Calculated properties

According to HSE, an N vacancy near the interface of SiO2 on GaN(1-100) (3.4 Å into the GaN from interface 2, at a site bonded to 4 Ga) (remark: one site in one model; shallow levels aren't counted) has a stable charge with the Fermi level at the VBM of GaN of 3 e and a stable charge with the Fermi level at the CBM of GaN of -1 e. According to HISS, a dangling bond on an N atom bonded to three Ga, near the Al<sub>2</sub>O<sub>3</sub>–GaN(0001) interface (Al<sub>2</sub>O<sub>3</sub>/GaN interface 2, nitrogen-polar (000-1) orientation of the GaN, 1.2 Å into the GaN) (remark: one site in one model; shallow levels aren't counted) has a stable charge with the Fermi level at the VBM of GaN of 0.00 e and a stable charge with the Fermi level at the CBM of GaN of -1 e. According to TASK, interstitial H near the interface of Si3N4 on the polar faces of GaN (0.9 Å into the amorphous Si3N4 from interface 2, the N face, (000-1), of GaN against Si3N4, bonded to 1 N at charge +1, bonded to 1 Si at charge -1) (remark: one site in one model; shallow levels aren't counted) has a stable charge with the Fermi level at the VBM of GaN of 1 e and a stable charge with the Fermi level at the CBM of GaN of -1 e.